pristine RuAl (110) facet, surface Ru atom (bonded to 6 Al and 4 Ru, and to N of the adsorbate; 0.2 Å above the adsorbate-free surface's top heavy atom) beside intact adsorbed MeNH2, surface coverage 1.00 nm⁻²; r2SCAN+rVV10; shortest bond length Ru-Al 2.58 Å; longest bond length Ru-Al 2.67 Å; shortest bond length Ru-Ru 3.00 Å; longest bond length Ru-Ru 3.08 Å; bond length Ru-N (to the adsorbate) 2.22 Å